[HSE06 on r²SCAN geometries] non-crystalline In–Ga–Zn oxide with [In]:[Ga]:[Zn] = 3:1:1, O atom (bonded to 2 In and 1 Ga at 1.85 to 2.12 Å), no defects, quench #7 (remark: such values missed their lab check; a learned potential made the glass): ¹⁷O quadrupolar coupling constant C_Q = 4.42 MHz
[LAK on r²SCAN geometries] amorphous In-Ga oxide (In:Ga = 2:1), O atom (bonded to 2 In and 2 Ga; 3.54 Å from the defect) at two interstitial H from a split H2 (charge 0; as one H on metal and a hydroxyl; the metals nearest to either H are In at 1.8 Å, Ga at 2.6 Å, In at 2.7 Å, In at 2.7 Å and In at 2.8 Å) (remark: such values missed their lab check; a learned potential made the glass): ¹⁷O quadrupolar coupling constant C_Q = -3.16 MHz
[DFT (r2SCAN)] non-crystalline In–Ga–Zn oxide with [In]:[Ga]:[Zn] = 1:4:1, O atom (bonded to 1 Ga and 3 Zn; 3.73 Å from the defect) at an O vacancy holding two H (charge +2; as one H on metal and a hydroxyl; the missing O was bonded to 2 Ga and 1 Zn; nearest metals Ga at 1.8 Å, Ga at 1.9 Å, Zn at 2.6 Å, Ga at 2.9 Å and Ga at 3.7 Å) (remark: such values missed their lab check; a learned potential made the glass): ¹⁷O quadrupolar coupling constant C_Q = 2.28 MHz, η (EFG) = 0.78
[DFT (r2SCAN)] non-crystalline In–Ga–Zn oxide with [In]:[Ga]:[Zn] = 1:2:1, O atom (bonded to 1 In, 2 Ga and 1 Zn; 2.75 Å from the defect) at interstitial H (charge -1; as H on metal; nearest metals In at 1.7 Å, Ga at 2.5 Å, Ga at 3.1 Å, Ga at 3.1 Å and In at 3.2 Å) (remark: such values missed their lab check; a learned potential made the glass; usually not the lowest form at this charge): ¹⁷O quadrupolar coupling constant C_Q = 4.73 MHz, η (EFG) = 0.46
[LAK on r²SCAN geometries] non-crystalline In–Ga–Zn oxide with [In]:[Ga]:[Zn] = 1:3:2, O atom (bonded to 2 Ga and 1 Zn; 3.67 Å from the defect) at interstitial H (charge -1; as a hydroxyl; nearest metals Zn at 2.6 Å, Zn at 2.7 Å, Ga at 2.7 Å, In at 2.8 Å and Ga at 2.9 Å) (remark: such values missed their lab check; a learned potential made the glass; metals trap two of the electrons, and in HSE06 such forms are almost never as stable as charge +1): ¹⁷O quadrupolar coupling constant C_Q = 6.03 MHz
[HSE06 on r²SCAN geometries] non-crystalline In-Zn oxide of metal composition In:Zn = 2:1, O atom (bonded to 4 In; 3.90 Å from the defect) at an O vacancy holding one H (charge +1; as H on metal; the missing O was bonded to 3 In; nearest metals In at 2.1 Å, In at 2.2 Å, In at 2.5 Å, Zn at 3.1 Å and Zn at 3.1 Å) (remark: such values missed their lab check; a learned potential made the glass; the sign means little, as η is near 1): ¹⁷O quadrupolar coupling constant C_Q = 2.14 MHz
[HSE06 on r²SCAN geometries] non-crystalline In-Zn oxide of metal composition In:Zn = 1:3, O atom (bonded to 4 Zn; 3.08 Å from the defect) at an O vacancy with one H 2.2 Å away (charge -1; as H on metal; the missing O was bonded to 1 In and 3 Zn; the metals nearest to the vacant site are Zn at 1.6 Å, In at 1.9 Å, Zn at 2.1 Å, Zn at 2.2 Å and Zn at 3.2 Å) (remark: such values missed their lab check; a learned potential made the glass; the structure isn't a minimum in HSE06; it may ionize in a larger cell; metals trap two of the electrons, and in HSE06 such forms are almost never as stable as charge +1): ¹⁷O quadrupolar coupling constant C_Q = 3.26 MHz
[DFT (r2SCAN)] non-crystalline Ga-Zn oxide of metal composition Ga:Zn = 2:1, O atom (bonded to 2 Ga and 1 Zn; 3.20 Å from the defect) at interstitial H (charge +1; as a hydroxyl; nearest metals Zn at 2.4 Å, Ga at 2.5 Å, Ga at 2.8 Å, Ga at 2.8 Å and Ga at 2.9 Å) (remark: such values missed their lab check; a learned potential made the glass; includes a lasting rearrangement of the glass): ¹⁷O quadrupolar coupling constant C_Q = 5.49 MHz, η (EFG) = 0.48
[HSE06 on r²SCAN geometries] non-crystalline Ga-Zn oxide of metal composition Ga:Zn = 1:1, O atom (bonded to 2 Ga and 1 Zn; 3.46 Å from the defect) at interstitial H (charge +1; as a hydroxyl; nearest metals Zn at 2.2 Å, Zn at 2.5 Å, Ga at 2.7 Å, Zn at 2.7 Å and Ga at 2.8 Å) (remark: such values missed their lab check; a learned potential made the glass; includes a lasting rearrangement of the glass): ¹⁷O quadrupolar coupling constant C_Q = 5.71 MHz
[DFT (r2SCAN)] non-crystalline In-Zn oxide of metal composition In:Zn = 5:1, O atom (bonded to 4 In at 2.12 to 2.38 Å) (the lower in coupling of 2 such), no defects, quench #7 (remark: such values missed their lab check; a learned potential made the glass): ¹⁷O quadrupolar coupling constant C_Q = -2.58 MHz, η (EFG) = 0.88
[HSE06 on r²SCAN geometries] non-crystalline Ga-Zn oxide of metal composition Ga:Zn = 1:2, O atom (bonded to 3 Zn; to 4 Zn without the defect; 3.01 Å from the defect) at an O vacancy (charge +2; the missing O was bonded to 1 Ga and 2 Zn; nearest metals Ga at 1.9 Å, Zn at 2.6 Å, Zn at 3.0 Å, Ga at 3.0 Å and Zn at 3.6 Å) (remark: such values missed their lab check; a learned potential made the glass): ¹⁷O quadrupolar coupling constant C_Q = 3.09 MHz
[DFT (r2SCAN)] non-crystalline In–Ga–Zn oxide with [In]:[Ga]:[Zn] = 2:3:1, O atom (bonded to 1 In and 2 Ga at 1.83 to 2.16 Å), no defects, quench #5 (remark: such values missed their lab check; a learned potential made the glass): ¹⁷O quadrupolar coupling constant C_Q = 4.52 MHz, η (EFG) = 0.34
[DFT (r2SCAN)] non-crystalline In–Ga–Zn oxide with [In]:[Ga]:[Zn] = 2:1:3, O atom (bonded to 2 In, 1 Ga and 1 Zn at 1.84 to 2.39 Å), no defects, quench #7 (remark: such values missed their lab check; a learned potential made the glass): ¹⁷O quadrupolar coupling constant C_Q = -3.83 MHz, η (EFG) = 0.75
[DFT (r2SCAN)] non-crystalline In-Ga oxide of metal composition In:Ga = 1:1, O atom (bonded to 3 In and 1 Ga; 3.67 Å from the defect) at an O vacancy holding one H (charge -1; as H on metal; the missing O was bonded to 3 In and 1 Ga; nearest metals Ga at 1.7 Å, In at 2.0 Å, In at 2.4 Å, In at 2.7 Å and In at 2.9 Å) (remark: such values missed their lab check; a learned potential made the glass; the structure isn't a minimum in HSE06; it may ionize in a larger cell; metals trap two of the electrons, and in HSE06 such forms are almost never as stable as charge +1): ¹⁷O quadrupolar coupling constant C_Q = 4.03 MHz, η (EFG) = 0.32
[DFT (r2SCAN)] non-crystalline In-Ga oxide of metal composition In:Ga = 1:2, O atom (bonded to 1 In and 2 Ga; 3.34 Å from the defect) (the lower in coupling of 2 such) at an O vacancy (charge 0; the missing O was bonded to 3 In and 1 Ga; nearest metals In at 1.7 Å, Ga at 2.1 Å, In at 2.3 Å, In at 2.4 Å and Ga at 3.0 Å) (remark: such values missed their lab check; a learned potential made the glass; the sign means little, as η is near 1): ¹⁷O quadrupolar coupling constant C_Q = -3.17 MHz, η (EFG) = 0.95
[DFT (r2SCAN)] amorphous Ga-Zn oxide (Ga:Zn = 5:1), O atom (bonded to 2 Ga and 1 Zn; 2.28 Å from the defect) at interstitial H (charge +1; as a hydroxyl; nearest metals Ga at 2.4 Å, Ga at 2.4 Å, Ga at 2.8 Å, Ga at 3.0 Å and Ga at 3.1 Å) (remark: such values missed their lab check; a learned potential made the glass): ¹⁷O quadrupolar coupling constant C_Q = 5.26 MHz, η (EFG) = 0.62
[DFT (r2SCAN)] non-crystalline In-Ga oxide of metal composition In:Ga = 1:5, O atom (bonded to 3 Ga; 2.87 Å from the defect) at interstitial H (charge -1; as H on metal; nearest metals Ga at 1.6 Å, Ga at 2.3 Å, Ga at 2.4 Å, Ga at 2.8 Å and Ga at 3.0 Å) (remark: such values missed their lab check; a learned potential made the glass; usually not the lowest form at this charge): ¹⁷O quadrupolar coupling constant C_Q = 5.15 MHz, η (EFG) = 0.46
[HSE06 on r²SCAN geometries] amorphous In-Ga-Zn oxide (In:Ga:Zn = 3:2:1), O atom (bonded to 3 In; 3.77 Å from the defect) at an O vacancy holding two H (charge 0; as two H on metals; the missing O was bonded to 3 In and 1 Ga; nearest metals In at 2.1 Å, Ga at 2.2 Å, In at 2.4 Å, In at 2.4 Å and Ga at 3.7 Å) (remark: such values missed their lab check; a learned potential made the glass): ¹⁷O quadrupolar coupling constant C_Q = 2.55 MHz
[DFT (r2SCAN)] a-InGaZnO4 (cooling rate 3 K/ps), O atom (bonded to 2 In and 2 Zn; 2.86 Å from the defect) at an O vacancy with one H 2.1 Å away (charge -1; as H on metal; the missing O was bonded to 2 In, 1 Ga and 1 Zn; the metals nearest to the vacant site are In at 1.3 Å, In at 2.1 Å, Ga at 2.3 Å, Zn at 2.7 Å and Ga at 3.4 Å) (remark: such values missed their lab check; a learned potential made the glass; metals trap two of the electrons, and in HSE06 such forms are almost never as stable as charge +1): ¹⁷O quadrupolar coupling constant C_Q = 3.12 MHz, η (EFG) = 0.33
[HSE06 on r²SCAN geometries] amorphous In-Ga-Zn oxide (In:Ga:Zn = 1:1:2), O atom (neighbours Ga at 1.98 Å (which has 4 O), In at 2.06 Å (6 O), In at 2.09 Å (5 O); 2.55 Å from the defect) at interstitial H (charge -1; as H on metal; nearest metals Zn at 1.6 Å, Ga at 1.7 Å, Ga at 3.5 Å, In at 3.5 Å and In at 3.6 Å) (remark: such values missed their lab check; a learned potential made the glass; usually not the lowest form at this charge): ¹⁷O quadrupolar coupling constant C_Q = 5.09 MHz, η (EFG) = 0.28
[DFT (r2SCAN)] non-crystalline Ga-Zn oxide of metal composition Ga:Zn = 1:5, O atom (bonded to 1 Ga and 2 Zn at 1.85 to 1.93 Å), no defects, quench #6 (remark: such values missed their lab check; a learned potential made the glass): ¹⁷O quadrupolar coupling constant C_Q = 3.38 MHz, η (EFG) = 0.22
[HSE06 on r²SCAN geometries] amorphous In2O3 (a-In2O3), O atom (bonded to 4 In at 2.05 to 2.36 Å), no defects, quench #5 (remark: such values missed their lab check; a learned potential made the glass): ¹⁷O quadrupolar coupling constant C_Q = 2.79 MHz
[DFT (r2SCAN)] non-crystalline In-Ga oxide of metal composition In:Ga = 3:1, O atom (bonded to 4 In at 2.10 to 2.33 Å), no defects, quench #6 (remark: such values missed their lab check; a learned potential made the glass): ¹⁷O quadrupolar coupling constant C_Q = 1.55 MHz, η (EFG) = 0.26
[DFT (r2SCAN)] non-crystalline In–Ga–Zn oxide with [In]:[Ga]:[Zn] = 4:1:1, O atom (bonded to 2 In, 1 Ga and 1 Zn; 3.11 Å from the defect) at interstitial H (charge +1; as a hydroxyl; nearest metals Ga at 2.7 Å, Ga at 2.7 Å, In at 2.8 Å, In at 2.8 Å and In at 3.0 Å) (remark: such values missed their lab check; a learned potential made the glass): ¹⁷O quadrupolar coupling constant C_Q = 2.46 MHz, η (EFG) = 0.63
[DFT (r2SCAN)] amorphous In-Ga-Zn oxide (In:Ga:Zn = 1:3:6), O atom (bonded to 1 Ga and 3 Zn; 3.45 Å from the defect) at interstitial H (charge -1; as a hydroxyl; nearest metals Zn at 2.6 Å, Zn at 2.7 Å, Zn at 2.9 Å, Ga at 3.0 Å and In at 3.2 Å) (remark: such values missed their lab check; a learned potential made the glass; it may ionize in a larger cell; metals trap two of the electrons, and in HSE06 such forms are almost never as stable as charge +1): ¹⁷O quadrupolar coupling constant C_Q = -1.88 MHz, η (EFG) = 0.57
[HSE06 on r²SCAN geometries] non-crystalline In–Ga–Zn oxide with [In]:[Ga]:[Zn] = 10:1:1, O atom (bonded to 3 In; 2.84 Å from the defect) at an O vacancy (charge +2; the missing O was bonded to 4 In; nearest metals In at 2.1 Å, In at 2.2 Å, In at 2.5 Å, In at 2.6 Å and Zn at 3.4 Å) (remark: such values missed their lab check; a learned potential made the glass): ¹⁷O quadrupolar coupling constant C_Q = 5.71 MHz
[DFT (r2SCAN)] non-crystalline In-Zn oxide of metal composition In:Zn = 1:5, O atom (bonded to 4 Zn; 2.95 Å from the defect) at an O vacancy holding one H (charge +1; as H on metal; the missing O was bonded to 1 In and 3 Zn; nearest metals Zn at 2.0 Å, Zn at 2.2 Å, In at 2.6 Å, Zn at 2.7 Å and Zn at 3.2 Å) (remark: such values missed their lab check; a learned potential made the glass): ¹⁷O quadrupolar coupling constant C_Q = -0.91 MHz, η (EFG) = 0.27
[LAK on r²SCAN geometries] amorphous In-Zn oxide (In:Zn = 1:2), O atom (bonded to 2 In and 2 Zn; 4.00 Å from the defect) at interstitial H (charge -1; as a hydroxyl; nearest metals Zn at 2.5 Å, Zn at 2.6 Å, Zn at 2.7 Å, Zn at 2.8 Å and Zn at 2.9 Å) (remark: such values missed their lab check; a learned potential made the glass; it may ionize in a larger cell; metals trap two of the electrons, and in HSE06 such forms are almost never as stable as charge +1; includes a lasting rearrangement of the glass): ¹⁷O quadrupolar coupling constant C_Q = -2.99 MHz